## GaIr$_2$Ni$_6$Mn$_3$Sc$_6$ (P$\bar{3}$m1, No. 164)
r2SCAN results
remark: the magnetic order is undecided
largest atom-resolved magnetic moment: 3.12 Bohr magnetons
J$_s$: 0.00 T
magnitude of the spin polarization at the Fermi level: 0.00 %
energy of the lowest non-ferromagnetic order relative to the ferromagnetic state: -175 meV per magnetic atom

## Pd$_7$Ni$_2$Te (C2/m, No. 12)
PBEsol results
remark: the magnetic order is undecided
largest atom-resolved magnetic moment: 0.85 Bohr magnetons
J$_s$: 0.18 T
magnitude of the spin polarization at the Fermi level: 51 %
energy of the lowest non-ferromagnetic order relative to the ferromagnetic state: 0.0 meV per magnetic atom

## TiCo$_3$S$_5$ (P$\bar{3}$m1, No. 164)
r²SCAN+rVV10 results
remark: the magnetic order is undecided
largest atom-resolved magnetic moment: 1.96 Bohr magnetons
J$_s$: 0.01 T
magnitude of the spin polarization at the Fermi level: 10 %

## MnThSi$_2$ (Cmcm, No. 63)
r2SCAN results
largest atom-resolved magnetic moment: 3.04 Bohr magnetons
J$_s$: 0.00 T
magnitude of the spin polarization at the Fermi level: 0.00 %
energy of the lowest non-ferromagnetic order relative to the ferromagnetic state: -21 meV per magnetic atom

## Fe$_3$CrAs$_3$ (P2$_1$/m, No. 11)
r²SCAN+rVV10 results
remark: the magnetic order is undecided
largest atom-resolved magnetic moment: 3.10 Bohr magnetons
J$_s$: 1.24 T
magnitude of the spin polarization at the Fermi level: 5 %
energy of the lowest non-ferromagnetic order relative to the ferromagnetic state: 3 meV per magnetic atom

## RuScFeO$_5$ (Pmc2$_1$, No. 26)
r²SCAN+U results
remark: the magnetic order is undecided
largest atom-resolved magnetic moment: 3.84 Bohr magnetons
J$_s$: 0.00 T
energy of the lowest non-ferromagnetic order relative to the ferromagnetic state: -75 meV per magnetic atom

## Mg5Ni2O8 (Immm)
r²SCAN+U results
largest atom-resolved magnetic moment: 1.70 Bohr magnetons
J$_s$: 0.00 T
energy of the lowest non-ferromagnetic order relative to the ferromagnetic state: -4 meV per magnetic atom

## GeMo$_2$O$_7$ (Pnma, No. 62)
r²SCAN+rVV10 results
remark: the magnetic order is undecided
largest atom-resolved magnetic moment: 0.11 Bohr magnetons
J$_s$: 0.04 T
magnitude of the spin polarization at the Fermi level: 6 %

## CuPtFeCrW$_4$ (Pbcm, No. 57)
r2SCAN results
remark: the magnetic order is undecided
largest atom-resolved magnetic moment: 3.16 Bohr magnetons
J$_s$: 0.11 T
magnitude of the spin polarization at the Fermi level: 12 %

## Al$_8$Fe$_4$Ac (I4/mmm, No. 139)
r2SCAN results
largest atom-resolved magnetic moment: 2.30 Bohr magnetons
J$_s$: 0.00 T
magnitude of the spin polarization at the Fermi level: 0.00 %
energy of the lowest non-ferromagnetic order relative to the ferromagnetic state: -14 meV per magnetic atom

## V$_4$SrO$_9$ (P4/n, No. 85)
r²SCAN+U results
remark: the magnetic order is undecided
largest atom-resolved magnetic moment: 0.70 Bohr magnetons
J$_s$: 0.00 T
energy of the lowest non-ferromagnetic order relative to the ferromagnetic state: -3 meV per magnetic atom

## Ru$_2$Hg$_2$O$_7$ (Fd$\bar{3}$m, No. 227)
r²SCAN+rVV10 results
largest atom-resolved magnetic moment: 1.29 Bohr magnetons
J$_s$: 0.00 T
energy of the lowest non-ferromagnetic order relative to the ferromagnetic state: -121.3 meV per magnetic atom